{"compound": "KReO4", "space_group": "C2/c", "system": "Cs substituting for K, 1 in 4", "method": "HSE", "calculated widest gap near the Fermi level [eV]": 5.465, "calculated gap between filled and empty levels [eV]": 5.465}
{"compound": "NaY3SiS7", "space_group": "P63", "system": "neutral interstitial Si, 24-atom cell", "method": "SCAN", "calculated widest gap near the Fermi level [eV]": 1.206, "calculated gap between filled and empty levels [eV]": 1.206}